First-principles data

* AuZn(100) on top of Cu(100), fit 4: r2SCAN+rVV10 work of separation per unit area 2.89 J/m², shortest nearest-neighbor distance across the interface 2.36 Å, V<sub>CPD</sub> -0.304 eV
* P-42m AgIn5Se8(001) on Fm-3m MgO(100): r2SCAN+rVV10 work of separation per unit area 0.430 J/m², shortest nearest-neighbor distance across the interface 2.36 Å, interfacial dipole shift 0.542 eV